Computed values

the reaction of GeCl4 with CH3SH to form GeCl3SCH3 and HCl in the gas phase was studied in PBE0-D3(BJ)//ωB97X-D3(BJ) (remark: the same calculation in ωB97M-V missed its lab check on activation energies), where its activation enthalpy at 298 K relative to the separated reactants on the singlet surface equals 75.8 kJ mol⁻¹.
Within r²SCAN-D4//ωB97X-D3(BJ), the gas-phase reaction MoH2Cp2 + SiH(NH2)3 → MoH3Cp + Si(NH2)3(cyclo[CHCHCHCHCH]) (second reactant: a molecular model of a hydride on nitride; surface modeled: silicon nitride) (remark: not checked against measurements; the saddle lies below the separated products; another of the model's groups binds in the highest saddle, which may lie too low) is found to have an activation enthalpy at 298 K relative to the separated reactants on the triplet surface of 239.2 kJ mol⁻¹.
Within PBE0-D3(BJ)//ωB97X-D3(BJ), the reaction of Si(OCH3)4 with HCOOH to form Si(OCH3)3(OCHO) and CH3OH in the gas phase (remark: the same calculation in ωB97M-V missed its lab check on activation energies) is found to have an activation enthalpy at 298 K relative to the separated reactants on the singlet surface of 29.6 kJ mol⁻¹.
Within r²SCAN-D4//ωB97X-D3(BJ), the gas-phase protolysis MnCp2 + CH3SH → Mn(CH3S)Cp + CpH (remark: the same calculation in ωB97M-V missed its lab check on activation energies; the saddle lies below the separated products; a ground state's spin is unsure) is found to have an activation enthalpy at 298 K (from separated reactants, sextet path) of -7.0 kJ/mol.
Within CCSD(T)//ωB97X-D3(BJ), the reaction of Ta(NH2)3Cl2 with NH3 to form Ta(NH2)4Cl and HCl in the gas phase (remark: the same calculation in ωB97M-V missed its lab check on activation energies; the saddle lies below the separated products; its basis overbinds saddles with such heavy atoms, so the barrier is probably too low) is found to have an activation enthalpy at 298 K relative to the separated reactants on the singlet surface of 40.4 kJ mol⁻¹.
Within PBE0-D3(BJ)//ωB97X-D3(BJ), the gas-phase protolysis SiHCl3 + PH3 → PH2SiHCl2 + HCl (remark: the same calculation in ωB97M-V missed its lab check on activation energies) is found to have an activation enthalpy at 298 K relative to the separated reactants on the singlet surface of 139.7 kJ mol⁻¹.
Within ωB97M-V//ωB97X-D3(BJ), the protonolysis reaction PtCl2(CO)2 + (CH3)2NNH2 → Pt(CH3N(CH3)NH)Cl(CO)2 + HCl in the gas phase (remark: this method missed its lab check on activation energies) is found to have an activation enthalpy at 298 K relative to the separated reactants on the singlet surface of 141.6 kJ mol⁻¹.
Within r²SCAN-D4//ωB97X-D3(BJ), the bimolecular gas-phase exchange CuI + SiCl4 → CuCl + SiCl3I (remark: not checked against measurements; the saddle lies below the separated products) is found to have an activation enthalpy at 298 K relative to the separated reactants on the singlet surface of -9.2 kJ mol⁻¹.
Within CCSD(T)//ωB97X-D3(BJ), the bimolecular gas-phase exchange RuCl4 + SiH2I2 → RuCl3I + SiH2ClI (remark: not checked against measurements; a ground state's spin is unsure; part of the path wasn't followed, so the barrier may be higher; its basis overbinds saddles with such heavy atoms, so the barrier is probably too low) is found to have an activation enthalpy at 298 K relative to the separated reactants on the singlet surface of 50.7 kJ mol⁻¹.
Within r²SCAN-D4//ωB97X-D3(BJ), the bimolecular gas-phase exchange MoO2Cl2 + Ga(CH3)3 → MoO2(CH3)Cl + Ga(CH3)2Cl (remark: not checked against measurements) is found to have an activation enthalpy at 298 K relative to the separated reactants on the singlet surface of -11.0 kJ mol⁻¹.
the protonolysis reaction ReF6 + (CH3)3CNH2 → Re((CH3)3CNH)F5 + HF in the gas phase was studied in PBE0-D3(BJ)//ωB97X-D3(BJ) (remark: the same calculation in ωB97M-V missed its lab check on activation energies; strong spin-orbit coupling is left out), where its H(TS) − H(separated reactants) at 298 K on the doublet (S = 1/2) surface equals 40.8 kJ mol⁻¹.
Within PW6B95-D3(BJ)//ωB97X-D3(BJ), the gas-phase abstraction Cu(iPr-amd) + NH2 → Cu(CH3CH(CH3)NC(CH3)NC(CH3)CH3) + NH3 (iPr-amd: N,N'-diisopropylacetamidinate) (remark: the same calculation in ωB97M-V missed its lab check on activation energies; the saddle lies below the separated products) is found to have a H(TS) − H(separated reactants) at 298 K on the doublet (S = 1/2) surface of -131.3 kJ mol⁻¹.
the reaction of ReCl5 with N2H4 to form Re(NH2NH)Cl4 and HCl in the gas phase was studied in ωB97M-V//ωB97X-D3(BJ) (remark: this method missed its lab check on activation energies; strong spin-orbit coupling is left out), where its activation enthalpy at 298 K relative to the separated reactants on the triplet surface equals -51.3 kJ mol⁻¹.
the gas-phase ligand exchange TaH2Br3 + SiH4 → TaH3Br2 + SiH3Br was studied in r²SCAN-D4//ωB97X-D3(BJ) (remark: not checked against measurements; the saddle lies below the separated products), where its activation enthalpy at 298 K relative to the separated reactants on the singlet surface equals 80.2 kJ mol⁻¹.
the reaction of Al(CH3)(NH2)Cl with NH3 to form Al(NH2)2Cl and CH4 in the gas phase was studied in CCSD(T)//ωB97X-D3(BJ) (remark: the same calculation in ωB97M-V missed its lab check on activation energies), where its activation enthalpy at 298 K relative to the separated reactants on the singlet surface equals 38.5 kJ mol⁻¹.
Within PW6B95-D3(BJ)//ωB97X-D3(BJ), the homogeneous gas reaction in which Mo(C6H6)(CO)2 oxidatively adds CH3CH2I to afford Mo(C2H5)(C6H6)I(CO)2 (remark: the same calculation in ωB97M-V missed its lab check on activation energies; backside and radical paths weren't searched) is found to have an activation enthalpy at 298 K relative to the separated reactants on the singlet surface of 8.0 kJ mol⁻¹.
Within PW6B95-D3(BJ)//ωB97X-D3(BJ), the gas-phase reaction MoCp2 + Si(OH)(CH3)(OSiH3)2 → MoH(OSi(CH3)(OSiH3)2)Cp2 (second reactant: a molecular model of a silanol beside a methyl; surface modeled: a low-k organosilicate) (remark: not checked against measurements) is found to have an activation enthalpy at 298 K relative to the separated reactants on the singlet surface of 5.8 kJ mol⁻¹.
the reaction of SiH2ClOH with H2O to form SiH2(OH)2 and HCl in the gas phase was studied in ωB97M-V//ωB97X-D3(BJ) (remark: this method missed its lab check on activation energies), where its activation enthalpy at 298 K relative to the separated reactants on the singlet surface equals 61.8 kJ mol⁻¹.
Within PW6B95-D3(BJ)//ωB97X-D3(BJ), the homogeneous gas reaction in which RhH(PF3)3 oxidatively adds SiH2Cl2 to afford RhH(SiH2Cl)Cl(PF3)3 (remark: the same calculation in ωB97M-V missed its lab check on activation energies) is found to have an activation enthalpy at 298 K relative to the separated reactants on the singlet surface of 22.4 kJ mol⁻¹.
Within CCSD(T)//ωB97X-D3(BJ), the bimolecular gas-phase exchange InHCl2 + SiH4 → InH2Cl + SiH3Cl (remark: not checked against measurements; its basis overbinds saddles with such heavy atoms, so the barrier is probably too low) is found to have an activation enthalpy at 298 K relative to the separated reactants on the singlet surface of 78.7 kJ mol⁻¹.
Within r²SCAN-D4//ωB97X-D3(BJ), the gas-phase protolysis Ti(N(CH3)2)2Cl2 + HCOOH → Ti(N(CH3)2)2(HCOO)Cl + HCl (remark: the same calculation in ωB97M-V missed its lab check on activation energies; the saddle lies below the separated products; a lower saddle may exist) is found to have an activation enthalpy at 298 K relative to the separated reactants on the singlet surface of -7.2 kJ mol⁻¹.
the reaction of TiFI3 with HF to form TiF2I2 and HI in the gas phase was studied in PBE0-D3(BJ)//ωB97X-D3(BJ) (remark: the same calculation in ωB97M-V missed its lab check on activation energies), where its activation enthalpy at 298 K relative to the separated reactants on the singlet surface equals 27.1 kJ mol⁻¹.
the bimolecular gas-phase exchange SiF4 + BCl3 → SiClF3 + BCl2F was studied in CCSD(T)//ωB97X-D3(BJ) (remark: not checked against measurements), where its activation enthalpy at 298 K relative to the separated reactants on the singlet surface equals 124.7 kJ mol⁻¹.
the gas-phase protolysis Hf(N(CH3)2)3Cp + N2H4 → Hf(N(CH3)2)3(NH2NH) + CpH was studied in ωB97M-V//ωB97X-D3(BJ) (remark: this method missed its lab check on activation energies), where its activation enthalpy at 298 K relative to the separated reactants on the singlet surface equals 82.0 kJ mol⁻¹.
the reaction of WBr3F2 with HF to form WBr2F3 and HBr in the gas phase was studied in ωB97M-V//ωB97X-D3(BJ) (remark: this method missed its lab check on activation energies; the saddle lies below the separated products; strong spin-orbit coupling is left out), where its H(TS) − H(separated reactants) at 298 K on the doublet (S = 1/2) surface equals -21.6 kJ mol⁻¹.
Within PBE0-D3(BJ)//ωB97X-D3(BJ), the gas-phase abstraction reaction of Pt(CH3)2(CO)2 with NH2 to give Pt(CH2)(CH3)(CO)2 and NH3 (remark: the same calculation in ωB97M-V missed its lab check on activation energies) is found to have a H(TS) − H(separated reactants) at 298 K on the doublet (S = 1/2) surface of 11.8 kJ mol⁻¹.
Within PW6B95-D3(BJ)//ωB97X-D3(BJ), the gas-phase insertion reaction of GeH2 with RhH(CO)4 giving Rh(GeH3)(CO)4 (remark: the same calculation in ωB97M-V missed its lab check on activation energies; a lower saddle may exist) is found to have an activation enthalpy at 298 K relative to the separated reactants on the singlet surface of -48.6 kJ mol⁻¹.
the bimolecular gas-phase exchange TiH3I + SiH4 → TiH4 + SiH3I was studied in PBE0-D3(BJ)//ωB97X-D3(BJ) (remark: not checked against measurements; the saddle lies below the separated products), where its activation enthalpy at 298 K relative to the separated reactants on the singlet surface equals 58.6 kJ mol⁻¹.
the bimolecular gas-phase exchange TaH(CH3)2Cl2 + SiH4 → TaH2(CH3)Cl2 + SiH3CH3 was studied in ωB97M-V//ωB97X-D3(BJ) (remark: not checked against measurements), where its activation enthalpy at 298 K relative to the separated reactants on the singlet surface equals 90.8 kJ mol⁻¹.
the gas-phase protolysis Pt(CH3)3Cp + HCOOH → Pt(HCOO)(CH3)3 + CpH was studied in PW6B95-D3(BJ)//ωB97X-D3(BJ) (remark: the same calculation in ωB97M-V missed its lab check on activation energies; part of the path wasn't followed, so the barrier may be higher), where its activation enthalpy at 298 K relative to the separated reactants on the singlet surface equals 74.2 kJ mol⁻¹.
the formation of V(SiH3O)(SiH3)Cl3 from VOCl3 and Si2H6 via gas-phase addition was studied in ωB97M-V//ωB97X-D3(BJ) (remark: not checked against measurements), where its activation enthalpy at 298 K relative to the separated reactants on the singlet surface equals 110.7 kJ mol⁻¹.
Within PBE0-D3(BJ)//ωB97X-D3(BJ), the gas-phase ligand exchange SiF4 + SiCl(CH3)3 → SiClF3 + SiF(CH3)3 (remark: not checked against measurements) is found to have an activation enthalpy at 298 K relative to the separated reactants on the singlet surface of 151.7 kJ mol⁻¹.